rutile RuO2, under biaxial strain of +2.4% in the (001) plane / r2SCAN+rVV10 / density of states within about 0.2 eV of the Fermi energy: 0.579 states/eV per atom
HfZr2N3 (space group P-6m2), +1% biaxial strain in the (0001) plane / DFT-PBEsol / calculated bandgap: 0.00 eV
WTaTe4 (space group P-6m2, No. 187), under biaxial strain of -2% in the (0001) plane / DFT (LDA) / V/N: 23.9 Å³/atom
Ga2AlInAsBi3 (space group Cm, No. 8), +2% axial strain in the [010] direction / DFT-PBEsol / first-shell Al bond distance (max.): 2.831 Å / average transverse strain: -0.622 %
Ti2Hf2CN3 (space group R-3m, No. 166) / PET-MAD-S 1.6 (machine-learned potential) / ΔEf: -1.76 eV per atom
In2PbTe4, ultrathin sheet, in the unit cell of PbBi2Te4 / DFT-HSE06 / calculated bandgap: 0.40 eV
TiSi4C5 (space group R3m, No. 160) / DFT-PBE / calculated bandgap: 1.08 eV
MgSnSTe (space group P4/mmm), at 1.5 GPa / PET-OMat-S (machine-learned potential) / V/N: 25.4 Å³/atom